{"compound": "ordered Cd0.5Mg0.5S0.5Se0.5", "space_group": "Pmm2, No. 25", "method": "r2SCAN", "E_form [eV atom⁻¹]": -1.17}